Computed values

| crystal | space group | system | theory | conduction-band effective mass [m_0] |
|---|---|---|---|---|
| Ga4NAs2Sb | I-42m | - | DFT-r2SCAN | 0.05 |
| α-MgCl2 | R-3m | sheet, 2 layers | rSCAN | 0.38 |
| rhombohedral SrBi2O4 | R-3m | 2D sheet, number of layers: 2 | rVV10 | 1.84 |
| monoclinic YNbO4 | P2/c | - | DFT (LDA) | 1.84 |